- orthorhombic Fe₄Pt₃Ni in Pmmm: EAM (force field) bulk modulus K 184 GPa